At the mBEEF level, MgTaIr2 [P4/mmm] shows an average volume per atom of 15.1 Å³ per atom.
According to PET-OMat-S (machine-learned potential), PtRhGe [#216] has a polycrystalline shear modulus in the Voigt-Reuss-Hill approximation of 65.78 GPa, a Young's modulus (Voigt–Reuss–Hill average) of 175.5 GPa, an elastic tensor component C11 of 316.2 GPa, an elastic tensor component C12 of 105.9 GPa, an elastic tensor component C44 of 47.58 GPa and a Poisson's ratio (Hill) of 0.334.
According to LDA, Al2Ga2Te5Se [#8] (remark: doubtful) has a conduction-band effective mass of 0.41 m_0.
At the HSE06 level, WTaSe2Te2 [#156] shows a computed band gap of 0.00 eV.
At the r2SCAN level, Mn2AlSi [P4/mmm] (remark: doubtful: the cells may be in different spin or electronic states, so their differences needn't come from the stated change) shows a magnetic moment per atom of 0.68 μB/atom.
According to r2SCAN, AlCuRu2 [#99] (using the Ag2CuAl cell parameters) has a mean nearest-neighbour distance of 2.665 Å and a mean bond length between the Ru site and its 13 nearest neighbours of 2.847 Å.
At the MS2 level, Ge2Si [#164] ((0001) plane strained biaxially by +0.75%) shows a strain energy per atom of 1.399 meV per atom and a mean in-plane stress σ_∥ (positive = tensile) of 1.476 GPa.
At the PBEsol level, TiNi4Al5 [P4/mmm] shows a bulk resistivity at room temperature of 13.0 micro-ohm cm.
At the PET-OMat-S (machine-learned potential) level, CuNiMg4 [#97] shows a formation energy per atom of -0.14 eV/atom.
According to HSE06, Mg5SSe4 [#160] (remark: doubtful: it includes the strain energy of another functional's geometry) has a formation energy per atom of -1.44 eV/atom.
At the optB88-vdW level, Ru2ZrHfSb2 [#115] shows a formation energy per atom of -0.47 eV/atom.
At the WC level, In2PtSc3 [#123] (remark: doubtful) shows a DOS within ~0.2 eV of E_F of 0.627 states/eV per atom.
According to rigid-ion Morse (force field), TiZrO4 [#5] ((001) plane strained biaxially by -1.5%) (remark: doubtful) has an average volume per atom of 12.7 Å³ per atom.
According to BEEF-vdW, Zn3Si [#65] (remark: without LO-TO splitting) has a highest-frequency Γ mode without LO–TO splitting of 206 cm⁻¹.
At the HSE06 level, AgSb2 [#164] (using the CdSb2 cell parameters) shows a DOS within ~0.2 eV of E_F of 0.433 states/eV per atom and a mean magnitude of the group velocity on the Fermi surface of 8.025 10⁵ m/s.
At the PBEsol level, Cd3MgTe4 [#160] shows a softest optical mode frequency at q = 0 (negative if unstable) of 23.28 cm⁻¹, an average lattice thermal conductivity at 300 K of 4.572 W/m·K, a phonon thermal conductivity κ_ph in the plane normal to c at 300 K of 4.974 W/m·K and a mean κ_lat of the monoisotopic crystal at T = 300 K of 4.656 W/m·K.